rev-vdW-DF2//r2SCAN+rVV10 predicts that CO adsorbed on a free monolayer of WSe2 (coverage 0.66 per nm², intact) (remark: not checked against measurements) has a binding energy to the surface (negative if bound) of -0.10 eV. ωB97M-V/C-PCM//B3LYP-D4 predicts that the aqueous cleavage of the Si-Ge bond of Si(OSiH3)(GeH3)2-GeH3 (a cluster model of SiGe under its native oxide) by water (3 further explicit waters, in pure water, direct path with no adduct) (remark: this method missed its lab check; ωB97M-V's barriers for Ge and SiGe are far above those from measured etch rates) has a ΔG‡ at 25 °C (maximum rise in G from the reactants or any prior minimum) of 97.1 kJ/mol and a decadic logarithm of the Eyring–Polanyi rate per bond in s⁻¹ at 25 °C in neat water of -4.2. r2SCAN+rVV10 gives polar o-HfO₂ with 3.12% of the cations replaced by Sr and 1.56% of the O sites left vacant as compensation ((111) film at -3% biaxial strain, one quasi-random Hf31SrO63 cell, uniform polarization reversal with oxygen crossing the cation planes, through Pbcm) a volume per cation site (TS) of 31.80 Å³ and a calculated band gap (at the transition state) of 4.0 eV. scalar-relativistic LDA gives an isolated neutral Rh–In atom pair (lowest electronic state found, head-on collision, by centre-of-mass energy) (remark: not checked against measurements) a distance of closest approach at 1 eV of 1.853 Å, a distance of closest approach at 3 eV of 1.788 Å, a distance of closest approach at 10 eV of 1.647 Å, a distance of closest approach at 30 eV of 1.454 Å, a distance of closest approach at 100 eV of 1.197 Å and a distance of closest approach at 300 eV of 0.946 Å.